Calculated properties

According to GW (G₀W₀@PBE), cubic potassium metaniobate (-0.8% [111] uniaxial strain) has a calculated energy band gap of 2.40 eV.

At the PBE level, Ag1 La1 O2 in R-3m, #166 shows an electron effective mass m* of 0.66 m_e.

At the HSE06@PBE level, ordered Ga<sub>0.5</sub>Al<sub>0.5</sub>Sb in R3m, #160 shows a calculated minimum direct band gap of 0.643 eV.

According to PBE, In2HfTiSi2 in P-3m1 has a ρ<sub>calc</sub> of 7.630 g cm⁻³, an avg. NN distance r<sub>NN</sub> of 2.780 Å, a unit cell dimension a of 4.771 Å, a cell length c of 5.654 Å and an average distance from the Ti site to its 14 nearest neighbors of 3.048 Å.

At the PBE level, Sr2TiRuO6 in P4/mmm shows a volume per atom of 12.3 Å^3/atom.

At the MS2 level, C1 N1 Nb1 Ta1 in P3m1, #156 (remark: doubtful: it includes the strain energy of another functional's geometry) shows a ΔH<sub>f</sub> of -0.86 eV per atom.

According to PBE, rutile vanadium(IV) oxide has a mean density of states in a window of roughly ±0.2 eV centred on E<sub>F</sub> of 0.462 states/eV per atom, a spin polarization around the Fermi energy of 97.62 % and a maximum site-projected spin moment of 1.177 μ_B.

At the revPBE level, ordered Ge<sub>0.75</sub>Si<sub>0.25</sub> in P-4m2, #115 shows a ΔH<sub>f</sub> of 0.02 eV per atom.

At the PBE level, ordered Si<sub>0.5</sub>Ge<sub>0.5</sub> in R-3m, #166 (-1% biaxial strain parallel to (0001)) shows a lowest Γ-point phonon frequency excluding acoustic modes (imaginary reported as negative) of 84.53 cm⁻¹.

According to LDA, Ga2 N1 P1 in R3m, #160 has a mean density of states in a window of roughly ±0.2 eV centred on E<sub>F</sub> of 0.076 states/eV per atom.

At the PBE level, Hf1 Mo1 N2 in P-3m1, #164 (-1% biaxial strain parallel to (10-10)) (remark: doubtful) shows an avg. Fermi velocity v<sub>F</sub> of 3.407 10⁵ m/s.

According to optB88-vdW, Hf2 Pd1 in I4/mmm, #139 has a C13 of 117.9 GPa, a C33 of 158.3 GPa, a C44 of 76.40 GPa, a ν<sub>VRH</sub> of 0.320, a polycrystalline longitudinal sound velocity of 4.040 km s⁻¹ and a transverse sound velocity v<sub>t</sub> of the polycrystalline aggregate of 2.081 km s⁻¹.